- NaLiTaNbO6 (space group R3): DFT-PBEsol calculated band gap 3.21 eV
- IrPtGeSi (space group No. 6), zinc at the platinum position (10-fold site), ε_biaxial = -1.5%, strain plane (001) in the ordered-cell basis, Zn doping level 12.5%: DFT-PBE density of states within about 0.4 eV of the Fermi level 0.227 states/eV per atom
- ScAlN2 (space group Pna21), (010) surface, 3.4 Å film: DFT (LDA) ionization potential 4.48 eV
- Mn2SSe (space group No. 166): PBEsol+U largest spin moment on one atom 4.420 μB
- K4IrO4 (space group I4/m), neutral O vacancy, 36-atom cell, from the pure elements: DFT (LDA) (remark: doubtful: it includes the strain energy of another functional's geometry) defect formation energy 4.17 eV
- BN (space group P-6m2): PET-OMat-S (machine-learned potential) (remark: doubtful: it includes the strain energy of another functional's geometry) energy of formation -1.32 eV per atom [lab value: BN (h-BN (graphite-like hexagonal)): formation enthalpy -250.6 kJ/mol (298 K, fluorine combustion calorimetry)]
- Pt3Se2Te4 (space group No. 8), neutral platinum-site vacancy (next to 1 Se and 5 Te), 27-atom supercell: DFT-r2SCAN mean outward shift of the defect site's first shell of neighbours 0.086 Å, largest shift of a host atom 0.369 Å
- ramsdellite MnO2 (space group Pnma), (100) surface, 18.1 Å film: DFT (LDA) (remark: not the ground state) net moment 1.00 μB per atom